DFT results

SevenNet-l3i5 (machine-learned potential) predicts that CsRbPdCl4 (Pmmm, #47) has a bulk elastic modulus of 10 GPa. PET-MAD-S 1.6 (machine-learned potential) gives NaBiSeTe (R3m, #160) a bulk elastic modulus of 32 GPa. BEEF-vdW predicts that Mo2Ni (I4/mcm) has a bulk elastic modulus of 235 GPa. GGA-PBEsol gives MoSi5C6 (P3m1, #156) a bulk elastic modulus of 223 GPa. PET-MAD-S 1.6 (machine-learned potential) gives Zr3Ir2AgAl3 (P-62m, #189) a bulk elastic modulus of 141 GPa. r²SCAN gives Hg2Pd3 (C2/m) a bulk elastic modulus of 135 GPa. rVV10 gives CaZnAsI (R-3m, #166) a bulk elastic modulus of 30 GPa. r2SCAN+rVV10 gives Hf3SSeTe4 (P3m1, #156) a bulk elastic modulus of 30 GPa.